Calculations on the Si adatom on the Si-terminated (10-10) surface of C40 NbSi2 (most stable of the surface-atom displacements tried in the original surface cell) with r²SCAN + transition-state theory with r²SCAN vibrations (remark: this method missed its lab check on pure metals' adatoms) yield a decimal logarithm of the defect diffusivity in cm²/s for surface migration along [010] at 300 °C of -10.3, a log10 of the surface mass-transport diffusivity δD (cm³/s) at 100 °C along [010], stoichiometric crystal of -24.8, a log10 of the surface mass-transport diffusivity δD (cm³/s) at 300 °C along [010], stoichiometric crystal of -19.2 and a log10 of the surface mass-transport diffusivity δD (cm³/s) at 400 °C along [010], stoichiometric crystal of -17.7.
With r²SCAN, we obtain for an O atom (bonded to 3 In; 2.09 Å from the defect) at interstitial H (charge -1; as a hydroxyl; nearest metals Zn at 2.5 Å, In at 2.6 Å, In at 2.6 Å, In at 3.0 Å and In at 3.3 Å) in amorphous mixed oxide of indium, gallium and zinc in the atomic proportions 10:1:1 (remark: not checked against measurements; a learned potential made the glass; it may ionize in a larger cell; metals trap two of the electrons, and in HSE06 such forms are almost never as stable as charge +1; without the cell's charged background, about 0.2 eV higher per unit of positive charge; with the core hole its sign may differ) an O 1s binding energy shift without final-state effects, relative to the O average in the defect-free film of -0.19 eV and an initial-state O 1s core-level binding energy shift relative to the same atom in the defect-free structure of 0.01 eV.
With HSE06 ΔSCF on r²SCAN+rVV10 geometries, we obtain for an O atom (bonded to H and O, and to Si of the surface) of intact adsorbed H2O2 on bare Si(100) p(2×2) surface with tilted dimers (θ = 0.85 nm⁻²) (remark: not checked against measurements; at best metastable, as a reacted form is lower; less sure, as electrons probably drifted into a level that the hole pulls down) a ΔEB(O 1s) relative to gas-phase H2O2 (O bonded to H and O) of -0.98 eV.
Calculations on the [1-10] step on the (110) surface of nickel monoaluminide (NiAl) (Pm-3m) (unreconstructed single-layer step, vicinal (4 4 -1) surface, terrace width 11.4 Å, second most stable edge termination in PBEsol at mid-range chemical potentials, lowest-coordinated atom Ni (CN 7), deficit of 0.5 Al atoms per period relative to bulk and terraces) with LDA on rescaled PBEsol geometries (remark: the same calculation in r2SCAN+rVV10 missed its lab check) yield a step-edge formation energy per repeat (Δμ at the centre of the window between the elemental limits) of 951 meV, a step line energy at the midpoint of the chemical potential range bounded by the pure elements of 237.0 meV/Å, an E_step per period (Ni-rich, μ_Ni = μ of pure Ni) of 596 meV and an E_step per period (Al-rich, μ_Al = μ of pure Al) of 1306 meV.
Calculations on an isolated neutral P–Ba atom pair (ΔE = E_pair − ΣE_atom, lowest electronic state identified) with scalar-relativistic PBE0 (remark: not checked against measurements) yield a pair interaction energy at an interatomic distance of 0.6 Å of 880.7 eV, a pair interaction energy at an interatomic distance of 0.7 Å of 532.3 eV, a pair interaction energy at an interatomic distance of 0.8 Å of 340.1 eV, a pair interaction energy at an interatomic distance of 0.9 Å of 230.7 eV, a pair interaction energy at an interatomic distance of 1 Å of 160.8 eV and a pair interaction energy at an interatomic distance of 1.1 Å of 111.0 eV.
Calculations on the reaction CN* → C* + N* on N-terminated ε-TaN(10-11) with r²SCAN+rVV10//rev-vdW-DF2 (remark: the same calculation in rev-vdW-DF2 missed its lab check) yield an activation energy (Ea) relative to the adsorbed reactant state of 2.27 eV.
Calculations on interstitial H near the interface of Al2O3 on 4H-SiC(0001) (3.7 Å into the amorphous Al2O3 from interface 1, the Si face, (0001), of 4H-SiC against Al2O3, bonded to 1 O at charge +1, bonded to 2 Al at charge -1) with HISS (remark: one site in one model; one charge is only metastable; its depth differs with its charge; the same calculation in HSE06 missed its lab check) yield a Fermi level above the 4H-SiC VBM at which charge states +1 and 0 have equal formation energy of 4.44 eV.
Calculations on cyclo[C(CH2CH3)(SiI3)CHCHCHCH]* decomposition to (EtCp)* and SiI3* over Ni-terminated δ-Ni2Si(100) (indexed with b < a < c) with RPBE//rev-vdW-DF2 (remark: not checked against measurements) yield a ΔE_rxn (species adsorbed separately) of -1.93 eV.